Simulation summary

Q: What does HSE12s give for cubic In₄ScY₃ (space group #229)?
A: The electronic density of states near the Fermi level (within about 0.2 eV) is 0.432 states/eV per atom.

Q: What does DFT (LDA) give for Pu4SeS3 (space group Pm-3m) (+1.6% biaxial strain in the (001) plane)?
A: The electronic density of states near the Fermi level (within about 0.2 eV) is 3.332 states/eV per atom, the spin polarization P close to the Fermi level is 89.22 %, the largest atomic spin magnetic moment is 4.802 μ_B, the energy relative to the unstrained structure is 8.943 meV/atom and the average in-plane stress (tensile positive) is 3.947 GPa.